CoNi$_4$Zn$_3$ (space group P4/mmm, #123) by r²SCAN with spin–orbit coupling -> m$_{orb}$(Co) for M ∥ c 0.084 Bohr magnetons, Co orbital moment for magnetization along the a axis 0.078 Bohr magnetons